Simulation summary

Compound & Symmetry & Case & Functional & Remark & Result \\
\hline
beta-Ga2O3 & C2/m & Be on Ga's site next to a vacancy of O, on the Ga site with 6 O neighbours at a mean 2.00 Å and the O site with 3 Ga neighbours at a mean 1.87 Å, net spin 1 μB at charge 0 and 0 μB at charge -1, in a metastable form at charge 0 & HISS & one charge is never the lowest (negative U); this method missed its lab check & acceptor ionization energy (0/-1) 3.04 eV; charge-state transition level (0/-1) under the CBM 2.35 eV \\
rutile germanium dioxide & - & vanadium-on-Ge substitution, net spin moment: 0 μB for charge +1, 1 μB for charge 0 & HISS & this method missed its lab check & charge-state transition level (+1/0) referenced to the VBM 0.82 eV; donor ionization energy (+1/0) 4.22 eV \\
wurtzite gallium nitride & - & Mn$_{\mathrm{Ga}}$–F$_{\mathrm{N}}$, net spin moment: 4 μB for charge +2, 5 μB for charge +1 & DFT (r2SCAN) & this method missed its lab check & charge-state transition level (+2/+1) referenced to the VBM 0.55 eV; charge-state transition level (+2/+1) under the CBM 1.82 eV \\
4H-silicon carbide & No. 186 & V$_{\mathrm{C}}$–Ga$_{\mathrm{Si}}$, energetically preferred configuration in each charge state & DD-r2SCAN & not checked against measurements & charge-state transition level (+1/0) referenced to the VBM 2.18 eV; pressure coefficient of the energy separation from the VBM up to the (+1/0) level 0 meV/GPa; ∂(E$_{CBM}$ − ε(+1/0))/∂P 3 meV/GPa \\
theta-alumina & - & Si$_{\mathrm{Al}}$ center, Al site, CN = 4 (O), d$_{avg}$ = 1.77 Å, M = 0 μB (q = +1), 1 μB (q = 0) & DD-r2SCAN & one charge is never the lowest (negative U) & charge-state transition level (+1/0) referenced to the VBM 7.50 eV; donor ionization energy (+1/0) 1.15 eV \\
HfO2 & Pca21 & C on O's site next to N on O's site, in its lowest form at each charge & DD-r2SCAN & not checked against measurements & charge-state transition level (+1/0) referenced to the VBM 3.85 eV; pressure coefficient of the energy separation from the VBM up to the (+1/0) level -11 meV/GPa; ∂(E$_{CBM}$ − ε(+1/0))/∂P 23 meV/GPa \\
Ge4SeS3 & P-1 & Ru on Ge's site, an ordered alloy, on the 2i site with 3 S neighbours at a mean 2.44 Å & hybrid DFT (HSE06) & less sure for a partly filled d or f shell; a charge may not be stable & acceptor ionization energy (0/-1) 1.17 eV; charge-state transition level (0/-1) under the CBM 0.47 eV; charge-state transition level (-1/-2) referenced to the VBM 1.31 eV; charge-state transition level (-1/-2) under the CBM 0.33 eV \\
rhombohedral perovskite lanthanum aluminate & - & Co$_{\mathrm{Al}}$ center & r2SCAN with HSE06 band edges & less sure for a partly filled d or f shell; r2SCAN misplaces the host's 4f levels; the host's gap may be too narrow; this method missed its lab check & charge-state transition level (+1/0) referenced to the VBM 1.36 eV; donor ionization energy (+1/0) 3.96 eV; acceptor ionization energy (0/-1) 3.26 eV; charge-state transition level (0/-1) under the CBM 2.06 eV; charge-state transition level (-1/-2) referenced to the VBM 4.76 eV; charge-state transition level (-1/-2) under the CBM 0.56 eV \\
zinc-blende cadmium telluride & - & Ru$_{\mathrm{Cd}}$ center, net spin moment: 4 μB for charge 0, 3 μB for charge -1 & hybrid DFT (HSE06) & - & acceptor ionization energy (0/-1) 1.13 eV; charge-state transition level (0/-1) under the CBM 0.38 eV \\
monoclinic zirconia & - & Ba$_{\mathrm{Zr}}$ center, net spin moment: 1 μB for charge +1, 0 μB for charge 0 & hybrid DFT (HSE06) & the same atoms are lower as another defect & charge-state transition level (+1/0) referenced to the VBM 0.73 eV; donor ionization energy (+1/0) 4.56 eV \\
diamond cubic silicon & - & Te$_{\mathrm{Si}}$–Sn$_{\mathrm{Si}}$, net spin moment: 0 μB for charge +2, 1 μB for charge +1 & DD-r2SCAN & - & charge-state transition level (+2/+1) referenced to the VBM 0.71 eV; charge-state transition level (+2/+1) under the CBM 0.44 eV \\
interstitial H inside the layer of free-standing monolayer GaSe & - & - & dielectric-dependent range-separated hybrid r2SCAN & such values missed their lab check & charge-state transition level (+1/-1) referenced to the VBM 2.04 eV; charge-state transition level (+1/-1) under the CBM 1.70 eV; CTL (+1/-1) w.r.t. vacuum -4.76 eV \\